Simulation summary

[r2SCAN] FeAsTe (P2_12_12): V/N = 18 Å³ per atom
[r2SCAN] LiLuO2 (I4_1/amd): V/N = 12 Å³ per atom